DFT results

At the AM05+U level, nickel zirconium fluoride (NiZrF<sub>6</sub>) (space group No. 225) shows a largest local magnetic moment (spin contribution) of 1.854 μ_B. At the r2SCAN meta-GGA level, hexagonal close-packed Ba (started as Cmcm) (remark: doubtful) shows an avg. Fermi velocity v<sub>F</sub> of 2.397 10⁵ m/s. According to DFT (PBEsol), zirconium silver phosphide (Zr<sub>6</sub>AgP<sub>2</sub>) (space group No. 189) has a heat of formation of -0.70 eV/atom. According to r2SCAN+rVV10, Sc<sub>3</sub>Hf<sub>2</sub>ZrRu<sub>6</sub> intermetallic (space group No. 71) has an atomic volume of 16.4 Å³ per atom. According to PET-OMat-S (machine-learned potential), Ge5SSe2Te2 (space group R-3m) has a G<sub>Hill</sub> of 28.13 GPa, a VRH Young's modulus of 71.20 GPa, a stiffness matrix element C11 of 83.03 GPa, a stiffness matrix element C12 of 32.70 GPa, a stiffness matrix element C13 of 37.39 GPa and a stiffness matrix element C33 of 74.91 GPa. At the r2SCAN meta-GGA level, Ir<sub>2</sub>AsPO<sub>8</sub> (space group No. 44) (remark: doubtful: the cell and its end members may not have kept one structure) shows a ΔE<sub>mix</sub> vs. I41md IrAsO<sub>4</sub> and I41md IrPO<sub>4</sub> of 7.885 meV per atom. According to HSE06 hybrid DFT, SnGeSi<sub>6</sub> (space group No. 25) (+3% shear strain between [010] and [001]) has an avg. NN distance r<sub>NN</sub> of 2.390 Å, a min. Ge–1NN distance of 2.400 Å and a maximum first-shell Ge–neighbour separation r<sub>max</sub> of 2.432 Å. At the PET-OMAD-S (machine-learned potential) level, gold gallium antimonide (Au<sub>2</sub>GaSb) (space group No. 166) (remark: doubtful: it relaxed to a cell whose proportions differ from the given one's by over 8%) shows an atomic volume of 20.0 Å³ per atom. According to SevenNet-0 (machine-learned potential), TiW<sub>2</sub>Sn intermetallic (space group No. 40) has a heat of formation of -0.14 eV/atom. According to DFT (PBEsol), AuZnGaSe3 (space group Cm) has a heat of formation of -0.40 eV/atom. According to HSE06 hybrid DFT, Si<sub>5</sub>GeP<sub>8</sub> (space group No. 166) has a polycrystalline P-wave velocity of 7.341 km s⁻¹, a transverse acoustic velocity v<sub>T</sub> in polycrystalline form of 3.721 km s⁻¹ and a Debye temperature from elastic constants of 480.8 K. At the PBEsol+DMFT level, cobalt nickel arsenide (CoNiAs) (space group No. 129) shows a calculated VBM–CBM gap of 0.00 eV.